crystal	space group	functional	remark	energy of mixing from LaY5Sb6 and LaY5As6 in the C2/m structure [meV/atom]
LaY₅SbAs₅	P1	WC	doubtful: it includes the strain energy of another functional's geometry	14.75